formula  symmetry  system  functional  lowest antisite pair formation energy [eV]
OsZr  Pm$\bar{3}$m, no. 221  elements: metals  r²SCAN  4.44